Calculated properties

hydroxylated (101) face of α-cristobalite (SiO2) bearing 4.9 Q³ silanols per nm², etch step (*O)SiF2(CH3) + HF(g) + NH3(g) → *OH + NH3(g) + SiF3(CH3)(g) (HF breaking the last Si-O back bond, with NH3 as the proton's relay), lateral cell size: 1.63 nm² by HSE06-D3(BJ)//r2SCAN+rVV10 with a CCSD(T) cluster correction (remark: r2SCAN+rVV10 missed its lab check on barriers; a barrierless path may exist; a higher saddle may lie on the way; the saddle covers only a later part of the step) → transition-state energy (relative to the separated reactants) -0.74 eV
trisilylamine adsorbed on hydroxylated monoclinic HfO2(-111), with 2.3 terminal OH, 2.3 bridging OH and 2.3 H2O per nm², non-dissociative adsorption, θ = 0.76 nm⁻² by r2SCAN+rVV10 → net Bader charge on the adsorbate 0.22 e, vacuum level shift on adsorption 0.37 eV